Formula  Space group  System  Theory  Surface energy [J/m²]
Ti4Cu2O  Fd-3m  (110) surface  r2SCAN meta-GGA  2.18
ThRu2Si2  I4/mmm  (001) surface  r2SCAN+rVV10  1.91
monoclinic Cs₂Cu₃Au₃S₄(111) slab  Cm, monoclinic  -  r2SCAN+rVV10  0.29
rhombohedral Co₃NiSi₄(31̄2̄1) slab  R3, rhombohedral  NM calculation  r2SCAN meta-GGA  1.86